Calculated properties

compound, functional, remark, E_ads(step foot) relative to the gas-phase atom (negative = exothermic) [eV]
single Bi adatom at a square-microfacet (A-type) step on the Co(0001) surface, r2SCAN+rVV10, this method missed its lab check on metal adatoms, -4.198
adsorbed Rh monomer at a type-B step (triangular microfacet) on Ag(111), PBEsol, "the same calculation in r2SCAN+rVV10 missed its lab check on metal adatoms; the adatom is metastable, as it's lower once it enters or rearranges the surface", -4.527
single Hf adatom at a densely packed step edge of Ir(100), PBEsol, the same calculation in r2SCAN+rVV10 missed its lab check on metal adatoms, -9.883
a single Cu adatom at a close-packed step of Pd(100), RPBE, the same calculation in r2SCAN+rVV10 missed its lab check on metal adatoms; the slab's magnetism may be an artefact, -3.040